DFT results

Calculations on Mg in the Σ = 5 (210) symmetric tilt boundary of fcc Al, tilt axis [001] (substituting for Al, 5.61 solute atoms per nm²) with r2SCAN yield a closest Mg-Al approach of 2.97 Å and an expansion normal to the boundary relative to the clean boundary of 0.25 Å.